compound; space group; method; result
intermetallic SrAu2In; No. 166; r²SCAN; mean atomic volume 25 Å3/atom
intermetallic Zr3Rh4; No. 148; r²SCAN; "per-atom electron population of the occupied Zr(4d) states 2.9; occupied Zr 4d band center relative to the Fermi level -2.97 eV; per-atom electron population of the occupied Rh(4d) states 8.3; occupied Rh 4d band center relative to the Fermi level -2.94 eV"